When a free-standing (111) film of 5 cation layers cut from cubic P-43m ZrO2 (at +1.5% biaxial strain, bare, held to its symmetry) is calculated with r2SCAN+rVV10 (remark: not checked against measurements; keeps its phase only while its symmetry is held), the layer-resolved ECoN, cation layer 1 from the higher-E_vac surface is 6.3, the layer-resolved ECoN, cation layer 2 from the higher-E_vac surface is 7.2, the layer-resolved ECoN, cation layer 3 from the higher-E_vac surface is 7.2, the layer-resolved ECoN, cation layer 4 from the higher-E_vac surface is 7.2 and the layer-resolved ECoN, cation layer 5 from the higher-E_vac surface is 6.2.

When a free-standing HfO2 slab (parent phase: tetragonal P42/nmc, orientation: (110), cation layers: 6) (orientation given for a 3.6 × 3.6 × 5.2 Å bulk cell, each surface carrying 2 adsorbed HF per 26 Å²) is calculated with r2SCAN+rVV10 (remark: not checked against measurements; it may have no barrier to the lower form; only metastable), the effective co-ordination number of cation layer 1, counting inwards from each face and averaging the two is 7.6, the effective co-ordination number of cation layer 2, counting inwards from each face and averaging the two is 6.4 and the effective co-ordination number of cation layer 3, counting inwards from each face and averaging the two is 6.8.

We ran r2SCAN+rVV10 on a slab model of the orthorhombic Pca21 Hf0.5Zr0.5O2 (110) surface (free-standing, 3 cation layers) (polar axis along c, alternating Hf and Zr planes, clean surfaces) (remark: not checked against measurements; it may have no barrier to the lower form; only metastable) and found that its layer-resolved ECoN, cation layer 1 from the higher-E_vac surface is 4.5, its layer-resolved ECoN, cation layer 2 from the higher-E_vac surface is 6.7 and its layer-resolved ECoN, cation layer 3 from the higher-E_vac surface is 5.3.